First-principles data

LDA predicts that Ca$_{2}$NF [P-3m1, #164] has a formation energy of -2.44 eV/atom.

r²SCAN predicts that GaSc3AlN5 [Cm] has a formation energy of -1.59 eV/atom.

GGA-PBE gives Tm$_{9}$Mn$_{4}$C [Cmcm, #63] a formation energy of 0.05 eV/atom.

PW91 predicts that ordered Si$_{0.5}$Sn$_{0.5}$ [P3m1, #156] has a formation energy of 0.13 eV/atom.

LDA predicts that VMoP$_{2}$ [P-6m2, #187] (remark: doubtful: it includes the strain energy of another functional's geometry) has a formation energy of -0.55 eV/atom.

GGA-PBEsol gives ZrMoN$_{2}$ [P-6m2, #187] a formation energy of -1.07 eV/atom.

GGA-PBEsol predicts that BaSnHfZrO6 [R3m] (remark: doubtful: it includes the strain energy of another functional's geometry) has a formation energy of -2.95 eV/atom.

PW91 predicts that SrCaTiSnO6 [Pmmm] has a formation energy of -2.71 eV/atom.